GGA-PBE run on CdGa2Sb2 (Cmmm) finished: density of states within about 0.2 eV of the Fermi level = 0.459 states/eV per atom